Formula	Space group	System	Theory	Result
Hg1 Na2 S2	No. 139	on the lattice of Na2HgSe2	DFT-HSE06	calculated smallest direct gap 2.702 eV
Au1 Cu2 In1	No. 123	-	HISS	lowest optical phonon at the zone centre (negative if imaginary) 64.61 cm⁻¹
Pb3 Sn1 Te4	No. 65	-	DFT-PBEsol	volume 33 Å³/atom
Fe2 Na2 O1 Se2	No. 139	-	DFT-PBEsol	bulk modulus 48 GPa